formula, symmetry, system, theory, remark, diffusion activation energy at constant vacancy concentration [eV]
HfN, Fm-3m, "yttrium diffusion via vacancies, substituting for Hf, as a complex with a vacant Hf site", r2SCAN, this method missed its lab check, 4.64
NbSi2, P6222, "W migration by the vacancy mechanism, on Nb's site, paired with a vacancy of Nb", r2SCAN, this method missed its lab check, 5.26
V₂N, P-31m, "cadmium diffusion via vacancies, V-site substitutional–vacancy pair, vacancy also on the V site", PBEsol on r2SCAN geometries, the same calculation in r2SCAN missed its lab check, 2.39
MoC, P-6m2, "W migration by the vacancy mechanism, on Mo's site, paired with a vacancy of Mo", optB86b-vdW on r2SCAN geometries, the same calculation in r2SCAN missed its lab check, 3.42
Al₃Ru₂, I4/mmm, "copper diffusion via vacancies, substituting for Al, as a complex with a vacant Al site", RPBE on r2SCAN geometries, the same calculation in r2SCAN missed its lab check; an upper bound, 0.78
ZrN, Fm-3m, "beryllium diffusion via vacancies, substituting for N, as a complex with a vacant N site", RPBE on r2SCAN geometries, the same calculation in r2SCAN missed its lab check, 3.03
RuSi, Pm-3m, "chromium diffusion via vacancies, substituting for Si, as a complex with a vacant Si site", RPBE on r2SCAN geometries, the same calculation in r2SCAN missed its lab check, 3.48
Ti2CN, I41/amd, "Re migration by the vacancy mechanism, an ordered alloy, on Ti's site, paired with a vacancy of Ti", PBEsol on r2SCAN geometries, the same calculation in r2SCAN missed its lab check, 4.08
W2C, P-31m, "Sb migration by the vacancy mechanism, on W's site, paired with a vacancy of W", optB86b-vdW on r2SCAN geometries, the same calculation in r2SCAN missed its lab check, 1.91
TiSi, Pnma, "iridium diffusion via vacancies, replacing titanium, paired with a titanium vacancy, with b < c < a", PBEsol on r2SCAN geometries, the same calculation in r2SCAN missed its lab check, 2.77
RuTi, Pm-3m, "Sn migration by the vacancy mechanism, on Ru's site, paired with a vacancy of Ru", RPBE on r2SCAN geometries, the same calculation in r2SCAN missed its lab check; a structure wasn't relaxed in its final electronic state; an upper bound, 3.77
AlOs, Pm-3m, "scandium diffusion via vacancies, substituting for Al, as a complex with a vacant Al site", PBEsol on r2SCAN geometries, the same calculation in r2SCAN missed its lab check; an upper bound, 3.82
Nb₂N, P-31m, "yttrium diffusion via vacancies, substituting for Nb, as a complex with a vacant Nb site", optB86b-vdW on r2SCAN geometries, the same calculation in r2SCAN missed its lab check, 3.20
AlSc, Pm-3m, "vanadium diffusion via vacancies, substituting for Al, as a complex with a vacant Al site", PBEsol on r2SCAN geometries, "the same calculation in r2SCAN missed its lab check; the whole cell distorts, so it may depend on the cell's size; an upper bound", 2.81
RhSi, Pnma, "Al migration by the vacancy mechanism, on Si's site, paired with a vacancy of Si, axes b < a < c", r2SCAN, this method missed its lab check, 0.85
IrSi, Pnma, "indium diffusion via vacancies, at a Si lattice site with a paired Si vacancy, cell axes ordered b < a < c", optB86b-vdW on r2SCAN geometries, the same calculation in r2SCAN missed its lab check; an upper bound, 1.05
VN, P-6m2, "gold diffusion via vacancies, V-site substitutional–vacancy pair, vacancy also on the V site", r2SCAN, this method missed its lab check; a structure wasn't relaxed in its final electronic state, 2.16
TaC, Fm-3m, "antimony diffusion via vacancies, substituting for Ta, as a complex with a vacant Ta site", RPBE on r2SCAN geometries, the same calculation in r2SCAN missed its lab check, 4.88
AuAl2, Fm-3m, "Mo migration by the vacancy mechanism, on Al's site, paired with a vacancy of Al", RPBE on r2SCAN geometries, the same calculation in r2SCAN missed its lab check; may not be converged with the cell's size; a moment differs between the k-meshes, 0.94
NbC, Fm-3m, "rhodium diffusion via vacancies, substituting for Nb, as a complex with a vacant Nb site", RPBE on r2SCAN geometries, the same calculation in r2SCAN missed its lab check; the ideal crystal is unstable in this method, 3.93
TaN, P-6m2, "sodium diffusion via vacancies, substituting for Ta, as a complex with a vacant Ta site", optB86b-vdW on r2SCAN geometries, the same calculation in r2SCAN missed its lab check; a structure wasn't relaxed in its final electronic state, 2.15
NbN, P-6m2, "Fe migration by the vacancy mechanism, on Nb's site, paired with a vacancy of Nb", r2SCAN, this method missed its lab check, 2.29
AlV₂C, P6₃/mmc, "titanium diffusion via vacancies, substituting for Al, as a complex with a vacant Al site", r2SCAN, this method missed its lab check, 1.11
Ta₂C, P-3m1, "scandium diffusion via vacancies, substituting for Ta, as a complex with a vacant Ta site", optB86b-vdW on r2SCAN geometries, the same calculation in r2SCAN missed its lab check, 2.96
Al₃Ni₂, P-3m1, "palladium diffusion via vacancies, substituting for Ni, as a complex with a vacant Ni site", RPBE on r2SCAN geometries, "the same calculation in r2SCAN missed its lab check; the whole cell distorts, so it may depend on the cell's size", 2.25
RhAl, Pm-3m, "In migration by the vacancy mechanism, on Rh's site, paired with a vacancy of Rh", PBEsol on r2SCAN geometries, the same calculation in r2SCAN missed its lab check; may not be converged with the cell's size; an upper bound, 3.15
ZrB₂, P6/mmm, "zinc diffusion via vacancies, substituting for Zr, as a complex with a vacant Zr site", r2SCAN, this method missed its lab check; may not be converged with the cell's size, 4.57
ZrSi₂, Cmcm, "platinum diffusion via vacancies, on Si's site, paired with a Si vacancy, axes c < a < b", r2SCAN, this method missed its lab check, 1.94
NiSi₂, Fm-3m, "scandium diffusion via vacancies, starting from an Sc_Ni–V_Ni pair, whose minimum-energy arrangement puts Sc on the Si sublattice", optB86b-vdW on r2SCAN geometries, the same calculation in r2SCAN missed its lab check; an upper bound, 1.30
TiN, Fm-3m, "beryllium diffusion via vacancies, substituting for Ti, as a complex with a vacant Ti site", r2SCAN, this method missed its lab check, 2.95
NiSi, Pnma, "antimony diffusion via vacancies, at a Si lattice site with a paired Si vacancy, cell axes ordered b < a < c", r2SCAN, this method missed its lab check; an upper bound, 0.97
AlNi, Pm-3m, "beryllium diffusion via vacancies, substituting for Ni, as a complex with a vacant Ni site", r2SCAN, this method missed its lab check; an upper bound, 2.59